Computed values

Task: estimate the r²SCAN result for the ZnTe(001)/Sb interface.
Answer: interfacial energy per unit area (γ_int) 0.64 J m-2

Q: What does r²SCAN give for the Si(111)/Hf2Si interface, with Ir segregated at the interface?
A: The interfacial energy per unit area (γ_int) is 0.36 J m-2.

Task: estimate the r²SCAN result for the α-Ga2O3(0001)/Mo interface.
Answer: interfacial energy per unit area (γ_int) 0.33 J m-2

Q: What does r²SCAN give for the Ga2AsSb(001)/TiNi interface?
A: The interfacial energy per unit area (γ_int) is 0.39 J m-2.